Simulation summary

monoclinic HfO₂ [P2₁/c, No. 14], complex of Sn replacing Hf and C replacing O, 4-coordinate O site, mean O–Hf bond length 2.20 Å, spin-only moments 2 μB (charge 0) and 1 μB (charge -1), charge 0 in a higher-lying local minimum by r²SCAN (remark: one charge is never the lowest (negative U); the host also self-traps holes; such values missed their lab check) -> luminescence band width at 0 K for capture of a hole by the defect with charge -1 0.47 eV